DFT results

crystal	space group	system	method	surface energy [J/m2]
Nb$_{2}$B$_{3}$ (010) surface	Cmcm	-	r2SCAN	3.07
Li$_{2}$BaTe$_{2}$ (01-13) surface	P-3m1	-	r2SCAN	0.32
Ca$_{2}$SeS (10-14) surface	R-3m	-	r2SCAN+rVV10	0.59
MgTi$_{3}$ (221) surface	Pm-3m	-	r2SCAN	1.61
Zr$_{6}$RuO (201) surface	P-1	-	r2SCAN	1.75
RuB (11-22) surface	P-6m2	-	r2SCAN+rVV10	3.27
Cu2SiO3	P212121	(010) surface	r2SCAN	0.79
Ba$_{2}$TaN$_{3}$ (010) surface	C2/c	-	r2SCAN+rVV10	0.67
ZrSnSe$_{4}$ (001) surface	P2/m	-	r2SCAN+rVV10	0.15
Sc3Tl	Pm-3m	(110) surface	r2SCAN	1.42
La$_{3}$CuSiSe$_{7}$ (10-12) surface	P6$_{3}$	-	r2SCAN	0.62
ThPt$_{2}$Zn$_{4}$ (310) surface	P4$_{2}$/mnm	-	r2SCAN	1.36